Calculated properties

DLPNO-CCSD(T)/CBS//B3LYP-D4 plus ωB97M-V/SMD solvation predicts that Si–O bond scission in Si(OSiH3)(OH)2-OH, a molecular model of SiO2, via acidic hydrolysis with H3O⁺ in water (3 additional explicit water molecules, 1 M etchant, associative mechanism) (remark: this method missed its lab check; probably too high, as the hydronium must stay beside the bond) has a Gibbs energy of the reactant complex relative to the separated reactants (25 °C) of 30.6 kJ/mol, a Gibbs energy of the first transition state relative to the separated reactants (Si-O forms and H transfer, 25 °C) of 76.9 kJ/mol, a Gibbs energy of the intermediate relative to the separated reactants (adduct, 25 °C) of 63.9 kJ/mol, a Gibbs energy of the second transition state relative to the separated reactants (Si-O breaks and H transfer, 25 °C) of 76.6 kJ/mol and a Gibbs energy of the product complex relative to the separated reactants (25 °C) of 31.9 kJ/mol.
ωB97M-V/C-PCM//B3LYP-D4 gives the aqueous cleavage of the Si-O bond of Si(CH3)(OH)2-OSiH3 (a cluster model of a low-k organosilicate) by H2O2 (keeping its O-O bond) (3 additional explicit water molecules, 1 M etchant, associative mechanism) (remark: this method missed its lab check) a Gibbs energy of the reactant complex relative to the separated reactants (25 °C) of 19.6 kJ/mol, a Gibbs energy of the first intermediate relative to the separated reactants (adduct, 25 °C) of 100.5 kJ/mol, a Gibbs energy of the second intermediate relative to the separated reactants (adduct, 25 °C) of 81.6 kJ/mol, a Gibbs energy of the third transition state relative to the separated reactants (Si-O breaks, 25 °C) of 81.3 kJ/mol and a Gibbs energy of the product complex relative to the separated reactants (25 °C) of 40.6 kJ/mol.
r²SCAN-D4/SMD//B3LYP-D4 gives Si(CH3)2(OH)–OSi(OH)3 + F⁻(aq) (Si–O cleavage, low-k OSG cluster model) (3 additional explicit water molecules, 1 M etchant, associative mechanism) (remark: this method missed its lab check) a Gibbs energy of the reactant complex relative to the separated reactants (25 °C) of -7.2 kJ/mol, a Gibbs energy of the intermediate relative to the separated reactants (adduct, 25 °C) of 45.7 kJ/mol, a Gibbs energy of the second transition state relative to the separated reactants (Si-O breaks, 25 °C) of 65.8 kJ/mol and a Gibbs energy of the product complex relative to the separated reactants (25 °C) of 17.1 kJ/mol.
LC-ωPBE-D3(BJ)/SMD//B3LYP-D4 gives the aqueous oxidation of the Si-H bond of Si(CH3)3-H (a cluster model of hydrogen-rich SiC or SiCO) by H2O2 (3 further explicit waters, etchant at 1 mol/L, one-step oxidation) (remark: this method missed its lab check) a Gibbs energy of the reactant complex relative to the separated reactants (25 °C) of 27.3 kJ/mol, a Gibbs energy of the transition state relative to the separated reactants (Si-O forms, H-O forms, Si-H breaks, O-O breaks and 4 H transfers, 25 °C) of 186.7 kJ/mol and a Gibbs energy of the product complex relative to the separated reactants (25 °C) of -420.3 kJ/mol.
ωB97M-V/SMD//B3LYP-D4 predicts that H3PO4-assisted hydrolysis of the Si–O bond in the SiO2 cluster model Si(OH)3-OSi(OH)2F in aqueous solution (3 additional explicit water molecules, 1 M etchant, associative mechanism) (remark: this method missed its lab check) has a Gibbs energy of the reactant complex relative to the separated reactants (25 °C) of 5.7 kJ/mol, a Gibbs energy of the first transition state relative to the separated reactants (Si-O forms, 25 °C) of 59.5 kJ/mol, a Gibbs energy of the intermediate relative to the separated reactants (adduct, 25 °C) of 58.2 kJ/mol, a Gibbs energy of the second transition state relative to the separated reactants (Si-O breaks and 2 H transfers, 25 °C) of 66.9 kJ/mol and a Gibbs energy of the product complex relative to the separated reactants (25 °C) of 24.1 kJ/mol.
ωB97M-V/C-PCM//B3LYP-D4 gives H2F3⁻ attack on a Si(OSiH3)3-OSiH3 cluster representing SiO2 with Si–O bond rupture in aqueous medium (3 additional explicit water molecules, 1 M etchant, associative mechanism) (remark: this method missed its lab check) a Gibbs energy of the reactant complex relative to the separated reactants (25 °C) of 42.8 kJ/mol, a Gibbs energy of the first transition state relative to the separated reactants (Si-F forms, 25 °C) of 60.5 kJ/mol, a Gibbs energy of the first intermediate relative to the separated reactants (adduct, 25 °C) of 45.8 kJ/mol, a Gibbs energy of the second transition state relative to the separated reactants (H transfer, 25 °C) of 63.9 kJ/mol, a Gibbs energy of the second intermediate relative to the separated reactants (adduct, 25 °C) of 58.7 kJ/mol and a Gibbs energy of the third transition state relative to the separated reactants (Si-O breaks, 25 °C) of 59.1 kJ/mol.
r²SCAN-D4/SMD//B3LYP-D4 gives the aqueous oxidation of the Ge-Ge bond of Ge(GeH3)(OH)F-GeH3 (a cluster model of germanium) by peracetic acid (3 further explicit waters, etchant at 1 mol/L, multistep oxidation) (remark: this method missed its lab check) a Gibbs energy of the reactant complex relative to the separated reactants (25 °C) of 15.5 kJ/mol, a Gibbs energy of the first transition state relative to the separated reactants (Ge-O forms and 3 H transfers, 25 °C) of 38.9 kJ/mol, a Gibbs energy of the intermediate relative to the separated reactants (adduct, 25 °C) of 34.4 kJ/mol, a Gibbs energy of the second transition state relative to the separated reactants (Ge-O forms, Ge-Ge breaks, O-O breaks and H transfer, 25 °C) of 48.8 kJ/mol and a Gibbs energy of the product complex relative to the separated reactants (25 °C) of -357.9 kJ/mol.
r²SCAN-D4/SMD//B3LYP-D4 predicts that Ti–N bond cleavage in Ti(OH)3-NHTi(OH)3 (a cluster model of an oxidized titanium nitride surface) by H3PO4 in aqueous solution (3 extra explicit H2O, [etchant] = 1 M, incoming ligand coordinates to the metal first) (remark: this method missed its lab check; includes the metal's uptake of water; the metal may hold too few waters; forms with a further bridge, which can be much lower, were left out) has a Gibbs energy of the reactant complex relative to the separated reactants (25 °C) of -50.0 kJ/mol, a Gibbs energy of the first transition state relative to the separated reactants (Ti-O forms, 25 °C) of -31.2 kJ/mol, a Gibbs energy of the intermediate relative to the separated reactants (with the bond whole and a new group other than water on the metal, 25 °C) of -82.0 kJ/mol and a Gibbs energy of the product complex relative to the separated reactants (25 °C) of -129.9 kJ/mol.
PBE0-D3(BJ)/SMD//B3LYP-D4 predicts that breaking of the Ge–O bond of cluster Ge(GeH3)(OH)2–OGeH3 (model of the native oxide on germanium) by OH⁻ ions in water (3 additional explicit water molecules, 1 M etchant, associative mechanism) (remark: this method missed its lab check) has a Gibbs energy of the reactant complex relative to the separated reactants (25 °C) of 9.8 kJ/mol, a Gibbs energy of the first transition state relative to the separated reactants (Ge-O forms, 25 °C) of 36.6 kJ/mol, a Gibbs energy of the intermediate relative to the separated reactants (adduct, 25 °C) of 20.4 kJ/mol, a Gibbs energy of the second transition state relative to the separated reactants (Ge-O breaks, 25 °C) of 34.1 kJ/mol and a Gibbs energy of the product complex relative to the separated reactants (25 °C) of 3.1 kJ/mol.
ωB97M-V/C-PCM//B3LYP-D4 predicts that Ge–Si bond scission in Ge(SiH3)2(OH)-SiH3, a molecular model of SiGe, via acidic hydrolysis with H3O⁺ in water (3 more waters included explicitly, 1 mol dm⁻³ etchant, proceeds directly with no adduct) (remark: this method missed its lab check; probably too high, as the hydronium must stay beside the bond) has a Gibbs energy of the reactant complex relative to the separated reactants (25 °C) of 17.5 kJ/mol, a Gibbs energy of the transition state relative to the separated reactants (Ge-O forms, Ge-Si breaks and H transfer, 25 °C) of 188.6 kJ/mol and a Gibbs energy of the product complex relative to the separated reactants (25 °C) of 14.8 kJ/mol.
r²SCAN-D4/SMD//B3LYP-D4 predicts that Si–H bond breaking in the silicon cluster model Si(SiH3)(OH)2–H by the F⁻ anion and NH4⁺ cation in aqueous solution (associative mechanism, 3 additional explicit waters, preformed etchant complex at 1 mol/L) (remark: this method missed its lab check) has a Gibbs energy of the reactant complex relative to the separated reactants (25 °C) of 4.5 kJ/mol, a Gibbs energy of the first transition state relative to the separated reactants (Si-F forms, 25 °C) of 31.5 kJ/mol, a Gibbs energy of the intermediate relative to the separated reactants (adduct, 25 °C) of 22.2 kJ/mol, a Gibbs energy of the second transition state relative to the separated reactants (Si-H breaks and H transfer, 25 °C) of 41.5 kJ/mol and a Gibbs energy of the product complex relative to the separated reactants (25 °C) of -75.2 kJ/mol.
ωB97M-V/C-PCM//B3LYP-D4 gives Sn–O bond cleavage in Sn(OH)F2-OSn(OH)3 (a cluster model of SnO2) by HF together with H3O⁺ in aqueous solution (1 M pre-complexed etchant, +3 explicit H2O, new metal-ligand bond forms first) (remark: this method missed its lab check; includes the metal's uptake of water; the metal may hold too few waters; forms with a further bridge, which can be much lower, were left out) a Gibbs energy of the reactant complex relative to the separated reactants (25 °C) of -161.4 kJ/mol, a Gibbs energy of the intermediate relative to the separated reactants (with the bond whole and a new group other than water on the metal, 25 °C) of -192.9 kJ/mol, a Gibbs energy of the second transition state relative to the separated reactants (Sn-O breaks, 25 °C) of -132.2 kJ/mol and a Gibbs energy of the product complex relative to the separated reactants (25 °C) of -184.2 kJ/mol.
ωB97M-V/SMD//B3LYP-D4 predicts that the reaction of H3PO4 with Ti(OH)F2–OTi(OH)3 (model compound for TiO2) that cleaves the Ti–O linkage in aqueous solution (3 extra explicit H2O, [etchant] = 1 M, incoming ligand coordinates to the metal first) (remark: this method missed its lab check; includes the metal's uptake of water; the metal may hold too few waters; forms with a further bridge, which can be much lower, were left out) has a Gibbs energy of the reactant complex relative to the separated reactants (25 °C) of -28.2 kJ/mol, a Gibbs energy of the first transition state relative to the separated reactants (Ti-O forms, 25 °C) of -15.3 kJ/mol, a Gibbs energy of the first intermediate relative to the separated reactants (with the bond whole and a new group other than water on the metal, 25 °C) of -64.2 kJ/mol, a Gibbs energy of the second transition state relative to the separated reactants (Ti-O forms, 25 °C) of -36.3 kJ/mol, a Gibbs energy of the second intermediate relative to the separated reactants (with the bond whole and a new group other than water on the metal, 25 °C) of -59.0 kJ/mol and a Gibbs energy of the third transition state relative to the separated reactants (2 H transfers, 25 °C) of -8.6 kJ/mol.
PBE0-D3(BJ)/SMD//B3LYP-D4 predicts that the aqueous cleavage of the Si-N bond of Si(NH2)2(OH)-NH2 (a cluster model of silicon nitride) by HF with HCl (3 further explicit waters, etchant at 1 mol/L, its parts already together, associative path) (remark: this method missed its lab check) has a Gibbs energy of the reactant complex relative to the separated reactants (25 °C) of -43.5 kJ/mol, a Gibbs energy of the first transition state relative to the separated reactants (Si-O forms, 25 °C) of -27.7 kJ/mol, a Gibbs energy of the first intermediate relative to the separated reactants (adduct, 25 °C) of -58.8 kJ/mol, a Gibbs energy of the second transition state relative to the separated reactants (2 H transfers, 25 °C) of -42.9 kJ/mol, a Gibbs energy of the second intermediate relative to the separated reactants (adduct, 25 °C) of -96.7 kJ/mol and a Gibbs energy of the third transition state relative to the separated reactants (2 H transfers, 25 °C) of -82.7 kJ/mol.
PBE0-D3(BJ)/SMD//B3LYP-D4 gives the aqueous cleavage of the Si-O bond of Si(OH)3-OB(OH)2 (a cluster model of borosilicate glass) by two HF (3 further explicit waters, etchant at 1 mol/L, its parts already together, associative path) (remark: this method missed its lab check) a Gibbs energy of the reactant complex relative to the separated reactants (25 °C) of 18.0 kJ/mol, a Gibbs energy of the first transition state relative to the separated reactants (Si-F forms and 3 H transfers, 25 °C) of 55.8 kJ/mol, a Gibbs energy of the first intermediate relative to the separated reactants (adduct, 25 °C) of 35.8 kJ/mol, a Gibbs energy of the second intermediate relative to the separated reactants (adduct, 25 °C) of 35.9 kJ/mol, a Gibbs energy of the third transition state relative to the separated reactants (Si-O breaks, 25 °C) of 46.1 kJ/mol and a Gibbs energy of the product complex relative to the separated reactants (25 °C) of 6.2 kJ/mol.
ωB97M-V/C-PCM//B3LYP-D4 predicts that the aqueous cleavage of the Ge-H bond of GeH3-H by HF2⁻ with NH4⁺ (3 further explicit waters, etchant at 1 mol/L, its parts already together, direct path with no adduct) (remark: this method missed its lab check) has a Gibbs energy of the reactant complex relative to the separated reactants (25 °C) of 39.4 kJ/mol, a Gibbs energy of the transition state relative to the separated reactants (Ge-F forms, Ge-H breaks and H transfer, 25 °C) of 129.7 kJ/mol and a Gibbs energy of the product complex relative to the separated reactants (25 °C) of 17.4 kJ/mol.